SnSi2Ge3 (I-4m2) / mBJ / calculated widest gap in the density of states around EF: 0.797 eV / calculated energy gap between occupied and unoccupied states: 0.797 eV
ordered In0.25Ga0.25Al0.5N (P3m1) / HSEsol / calculated widest gap in the density of states around EF: 2.428 eV / calculated energy gap between occupied and unoccupied states: 2.428 eV
GaAl5P6 (Cm), neutral interstitial hydrogen (H(i)), periodic cell with 36 atoms / PBEsol+D3(BJ) / calculated widest gap in the density of states around EF: 1.225 eV / calculated energy gap between occupied and unoccupied states: 0.000 eV
La3YO6 (Cm), nitrogen-on-oxygen substitution (NO) (site 5 of 6), 16.7% N-doped / GGA-PBE / calculated widest gap in the density of states around EF: 3.112 eV / calculated energy gap between occupied and unoccupied states: 0.093 eV
ordered Mg0.5Zn0.5SnO3 (R3), bismuth-on-tin substitution (BiSn) (site 2 of 2), 1/8 substitution / HSE (remark: doubtful) / calculated widest gap in the density of states around EF: 1.341 eV
ordered Sc0.25Ga0.25Al0.5N (Pm), neutral nitrogen vacancy (VN) (next to 1 Al, 2 Ga and 1 Sc), periodic cell with 32 atoms / r²SCAN / calculated widest gap in the density of states around EF: 1.395 eV / calculated energy gap between occupied and unoccupied states: 0.416 eV
ordered Mg0.5Cd0.25Zn0.25Te (Cm), neutral tellurium vacancy (VTe) (next to 3 Mg and 1 Zn), periodic cell with 32 atoms / PBE0 / calculated widest gap in the density of states around EF: 2.605 eV / calculated energy gap between occupied and unoccupied states: 2.605 eV
In2Al2BAs5 (P1) / HSE06@PBE / calculated widest gap in the density of states around EF: 1.041 eV / calculated energy gap between occupied and unoccupied states: 1.041 eV
ordered GaP0.2As0.8 (Cm), neutral phosphorus on the arsenic site (PAs) (site 2 of 4), periodic cell with 30 atoms / GGA-PBEsol / calculated widest gap in the density of states around EF: 0.643 eV / calculated energy gap between occupied and unoccupied states: 0.643 eV [measured: undoped GaP0.2As0.8 (alloy, F-43m): band gap 1.65 eV (300 K, direct, electroreflectance)]
ordered Mg0.5Cd0.5Se0.25Te0.75 (C2) / GGA-PBEsol / calculated widest gap in the density of states around EF: 1.366 eV / calculated energy gap between occupied and unoccupied states: 1.366 eV
KLi4NbO5 (P-1), neutral oxygen vacancy (VO) (site 3 of 5), periodic cell with 44 atoms / HSE / calculated widest gap in the density of states around EF: 3.407 eV / calculated energy gap between occupied and unoccupied states: 2.060 eV
ordered In0.25Ga0.25Al0.5P (P3m1) / r2SCAN+D3(BJ) / calculated widest gap in the density of states around EF: 1.547 eV / calculated energy gap between occupied and unoccupied states: 1.547 eV